First-principles data

## TaRh (Pmma, No. 51), point defect Ti_Ta (site 1 of 2), on 1 of 12 sublattice sites
SOGGA results
electronic DOS in a window of about ±0.4 eV centered on the Fermi energy: 0.858 states/eV per atom

## Ta9VGe6 (Amm2), neutral Ta-on-Ge antisite (site 1 of 4), 32-atom cell
DFT-PBEsol results
electronic DOS in a window of about ±0.4 eV centered on the Fermi energy: 0.634 states/eV per atom

## OsTe2 (Pnnm), (100) surface, 21.1 Å film
HISS results
calculated band gap: 0.00 eV

## Au₂Cu (I4/mmm, No. 139), point defect Ga_Au, on 1 of 18 sublattice sites
PBEsol+D3(BJ)-ATM results
ΔE_sub: -0.33 eV

## CoPt₇ (Fm-3m, No. 225), point defect Ir_Co, on 1 of 4 sublattice sites
PET-OMat-S (machine-learned potential) results
ΔE_sub: 0.71 eV

## Ti4Cu3Al (P4mm), neutral Cu vacancy (site 3 of 3), 32-atom cell, from the pure elements
MACE-MPA-0 (machine-learned potential) results
ΔEf: 1.03 eV

## Ga₂SiTe (I-42d, No. 122), point defect V_Ga[0], 64-site supercell
hybrid DFT (HSE06) results
calculated max. energy gap near EF: 0.789 eV
calculated ε(lowest unoccupied) − ε(highest occupied): 0.000 eV

## Ta₂MoN₃ (Pmc2₁, No. 26)
PET-MAD-S 1.6 (machine-learned potential) results
lowest optical-branch frequency at the BZ center (negative for an imaginary mode): 88.03 cm⁻¹